First-principles data

With GGA-PBEsol, we obtain for HfZrRu2As2 (space group P-4m2) a formation enthalpy of -0.55 eV per atom. With LDA, we obtain for InAl4P5 (space group R3m) a computed smallest direct gap of 1.952 eV. With vdW-DF3-opt2, we obtain for InBPSb (space group R3m) an electronic DOS in a window of about ±0.2 eV centered on the Fermi energy of 0.237 states/eV per atom. Calculations on YHI2 (space group P6_3/mmc) with optB88-vdW (remark: without LO-TO splitting) yield a highest-frequency Γ mode without LO–TO splitting of 909 cm-1. Calculations on Ba2STe (space group R3m) with AM05 yield a computed Eg of 1.68 eV. Calculations on CdHgSTe (space group Pmm2) (+1.6% biaxial strain in the (001) plane) with PET-MAD-S 1.6 (machine-learned potential) yield an E(ε) − E(0) of 1.794 meV/atom and an average in-plane stress (tensile positive) of 0.563 GPa. Calculations on In2Ga2Al3N7 (space group R3m) with GGA-PBEsol (remark: doubtful) yield an ε∞ (isotropic average) of 6.307, a lattice thermal conductivity (κxx + κyy + κzz)/3 at 300 K of 63.49 W m⁻¹ K⁻¹, a lattice thermal conductivity perpendicular to the c axis at 300 K of 81.67 W m⁻¹ K⁻¹, a κL along the c axis at 300 K of 27.14 W m⁻¹ K⁻¹, a directionally averaged lattice thermal conductivity at 300 K without isotope scattering of 66.88 W m⁻¹ K⁻¹ and a static refractive index n(0) averaged over directions of 2.511. Calculations on Ag2CdVTe4 (space group I-42m) (-1.5% uniaxial strain along [001], other dimensions held) with GGA-PBEsol yield an electronic DOS in a window of about ±0.2 eV centered on the Fermi energy of 0.372 states/eV per atom, a degree of spin polarisation around EF of 98.93 %, a largest local magnetic moment (spin contribution) of 1.190 μ_B, an E(ε) − E(0) of 1.098 meV/atom and a uniaxial stress σ (positive in tension) of -0.822 GPa. With r²SCAN, we obtain for BaAlBSnO6 (space group R3) a volume of 14.0 Å^3/atom. Calculations on Al2Ga3N3O3 (space group Pmm2) with HSE yield a volume of 11.9 Å^3/atom. With LDA, we obtain for C2H3AgClN (space group P2_1/m) a computed smallest direct gap of 2.939 eV. Calculations on CaGa3Al (space group I4mm) (at 2 GPa) with r2SCAN+D3(BJ)+SOC yield a volume of 19.2 Å^3/atom.